Calculated properties

Within r2SCAN+rVV10 and r2SCAN, Sr2MgAsP (space group Cmc21) is found to have an elastic constant (C11) of 102 GPa, an elastic constant (C12) of 27.9 GPa, an elastic constant (C13) of 28.9 GPa, an elastic constant (C22) of 78.1 GPa, an elastic constant (C23) of 30.9 GPa and an elastic constant (C33) of 69.9 GPa. Tl4GeS4 (space group Cc, no. 9) was studied in r2SCAN+SOC, where its undoped carriers of each sign (900 K) equals 6.8e+15 per cm³. Ba2GeSe2S2 (space group P21/m, no. 11) was studied in r2SCAN+rVV10, where its energy of formation equals -1.69 eV per atom. Within HSE06+SOC, free holes in BaSe2F10 (space group C2/c, no. 15) is found to have a highest power factor over relaxation time (300 K) of 19 ×10¹⁰ W/(m K² s), a highest power factor over relaxation time (600 K) of 21 ×10¹⁰ W/(m K² s) and a highest power factor over relaxation time (900 K) of 19 ×10¹⁰ W/(m K² s). Within r2SCAN+rVV10, gamma-Sr2GeSe4 (at 300 K) is found to have a median free path (heat carriers) of 5.7 nm, a median speed (heat carriers) of 1.5 km/s and a median lifetime (heat carriers) of 3.9 ps. ordered Cd0.875Zn0.125Te (space group F-43m, no. 216) was studied in r2SCAN+rVV10, where its rms displacement along one axis at 0 K (Cd) equals 0.049 Å, its rms displacement along one axis at 0 K (Zn) equals 0.053 Å and its rms displacement along one axis at 0 K (Te) equals 0.043 Å. MnPdAsO6 (space group C2/c, no. 15) (at 600 K) was studied in r2SCAN+U, where its frequency below which heat is carried in 100 nm grains (50%) equals 107 cm-1 and its frequency below which heat is carried in 100 nm grains (90%) equals 261 cm-1. Within r2SCAN+U, FeP3O11 (space group C2/c, no. 15) (at 600 K) is found to have a median free path (heat carriers) of 5.7 nm, a median speed (heat carriers) of 2.5 km/s and a median lifetime (heat carriers) of 2.4 ps. Within r2SCAN+SOC, mobile electrons in ordered Sr0.25Ca0.75S (space group Cmmm, no. 65) is found to have a highest power factor over relaxation time (300 K) of 11 ×10¹⁰ W/(m K² s), a highest power factor over relaxation time (600 K) of 30 ×10¹⁰ W/(m K² s) and a highest power factor over relaxation time (900 K) of 55 ×10¹⁰ W/(m K² s). Within r2SCAN meta-GGA, Ba2Ti6O11N2 (space group Cm, no. 8) (remark: signs depend on the cell's orientation) is found to have an ions' part of the Pockels coefficient (r13) of 5.43 pm/V, an ions' part of the Pockels coefficient (r33) of 4.23 pm/V, an ions' part of the Pockels coefficient (r62) of -2.67 pm/V, an ions' part of the Pockels coefficient (r51) of 2.00 pm/V, an ions' part of the Pockels coefficient (r53) of -1.53 pm/V and an ions' part of the Pockels coefficient (r11) of 1.23 pm/V. Within r2SCAN+SOC, electrons in Y2MgF8 (space group C2/m) is found to have a highest power factor over relaxation time (300 K) of 5.6 ×10¹⁰ W/(m K² s), a highest power factor over relaxation time (600 K) of 14 ×10¹⁰ W/(m K² s) and a highest power factor over relaxation time (900 K) of 19 ×10¹⁰ W/(m K² s). Within r2SCAN+SOC, holes in BaYGaS4 (space group P21/m) is found to have a Seebeck coefficient at 900 K (doping 1e+18 per cm³) of 688 μV/K, a Seebeck coefficient at 900 K (doping 1e+19 per cm³) of 490 μV/K, a Seebeck coefficient at 900 K (doping 1e+20 per cm³) of 293 μV/K and a Seebeck coefficient at 900 K (doping 1e+21 per cm³) of 102 μV/K.